Computed values

Crystal; Symmetry; System; Method; Result
orthorhombic FeCo2Ni4Au; Pmm2; on the lattice of FeCo2Ni4Cu; vdW-DF2; net magnetic moment 1.0 μB per atom
LiLaTi2O6; I-42m; at 3 GPa; DFT (PBE); volume 11 Å³ per atom
Zr3O; R32; -; DFT-LDA; density of states within about 0.4 eV of the Fermi level 0.633 states/eV per atom
monoclinic Hf3ZrCN3; Pm; -; PET-OMAD-S (machine-learned potential); formation energy -1.6 eV per atom
orthorhombic Co3RuSi8; Pmmm; -; revPBE; density of states within about 0.4 eV of the Fermi level 0.413 states/eV per atom
YScV2Si4S4; I4mm; +2.4% biaxial strain in the (001) plane, other dimensions held; RPBE; density of states within about 0.4 eV of the Fermi level 0.479 states/eV per atom
orthorhombic HfSnO4; Cmmm; -; r2SCAN meta-GGA; calculated band gap 2.8 eV
orthorhombic MoFeNi2; Pmmm; +3% biaxial strain in the (001) plane; DFT-LDA; "density of states within about 0.4 eV of the Fermi level 1.075 states/eV per atom; largest spin moment on one atom 2.047 μB"